Calculated properties

vdW-DF2 gives Hf(NEtMe)4 adsorbed on bare β-Mo2N(001) (molecularly adsorbed at 0.69 per nm²) (remark: the surface is metastable, as it has a lower form) a min. d(Hf–Mo), adsorbate Hf to surface Mo of 3.09 Å.